Calculated properties

With GW (G0W0@PBE), we obtain for wurtzite GaAs (space group P63mc) a calculated E_g (direct) of 0.574 eV. When GaAs (cubic, F-43m) is measured, the band gap is 1.4 eV (298 K).